Q: What does r2SCAN+SOC give for Ir₅Pt (010) (space group Cmmm) (11.6 Å thick film)?
A: The vacuum work function is 5.6 eV.

Task: estimate the PBEsol result for MoCo3Si5 (space group P3m1).
Answer: elastic modulus C33 332.1 GPa, elastic modulus C44 88.25 GPa, Poisson's ratio (Hill) 0.304, polycrystalline P-wave velocity 7.404 km/s, v_t (polycrystal) 3.926 km/s and elastic Debye temperature θ_D 555.5 K